First-principles data

BiNbI8 (C2/m) by PET-OMat-S+D3(BJ) (machine-learned potential) => lowest optical phonon frequency at Γ (imaginary shown as negative) 22.86 cm⁻¹
In3Ga2PAs4 (R3m) by PBE+D3(BJ) => ΔEf -0.22 eV/atom